DFT results

Compound, Symmetry, System, Functional, Result
strontium iridium cobalt boride (SrIrCoB2), "I-4m2, #119", "(100) slab, 7.5 Å film", HSE06 hybrid DFT, work function 3.91 eV
In12C2PN3, "P1, #1", -, DFT (PBEsol), volume 18.1 Å³/atom